Simulation summary

Task: estimate the r2SCAN result for RbBrCl2 (space group R-3m) (-2% biaxial strain in the (0001) plane).
Answer: computed VBM–CBM gap 2.6 eV

Task: estimate the PBEsol result for CrTi2HfN4 (space group R3m) (at 6 GPa).
Answer: computed VBM–CBM gap 0.0 eV

Task: estimate the r2SCAN result for tetragonal BaCdAsF (space group P4/nmm) (+1.5% uniaxial strain along [001]).
Answer: computed VBM–CBM gap 1.4 eV

Task: estimate the BEEF-vdW result for BaAl2SnO6 (space group P4/mmm) (at 12 GPa).
Answer: computed VBM–CBM gap 0.0 eV